Within DFT-r2SCAN, FeNi$_{2}$Te$_{2}$ (P2$_{1}$/m) is found to have a formation energy of -0.08 eV/atom.
ThTlN (P4/nmm) was studied in DFT-r2SCAN, where its net magnetic moment equals 0.00 μB/atom.
Within DFT-r2SCAN, Cu$_{4}$Y$_{2}$La (Immm) is found to have a net magnetic moment of 0.00 μB/atom.
the molybdenum dinitride(0001) surface (P6$_{3}$/mmc) was studied in DFT-r2SCAN, where its surface energy equals 2.13 J/m2.
Zn$_{2}$CaP$_{2}$ (P$\bar{3}$m1) was studied in r2SCAN+rVV10, where its density equals 4.12 g/cm³, its energy above competing phases equals -105 meV/atom and its cohesive energy equals 3.38 eV/atom.
Within VASP (PBEsol), as-grown Si:Ga (Ga concentration 10^18.5 cm⁻³, growth at 1200 °C) (remark: in holes, at the solubility limit) is found to have a log10 of the doping limit per cm³ of 20.35.
Within r2SCAN+rVV10, ZnCaN (P4/nmm) is found to have a volume of 15.4 Å³/atom.
Within DFT-r2SCAN, He$_{\mathrm{i}}$ in NiNbGe (Pnma) is found to have a binding energy of one added He atom of -3.83 eV, a volume that one added He atom takes up of 7.8 Å³ and a change of the cell's net moment with one He atom added of 0.00 μB.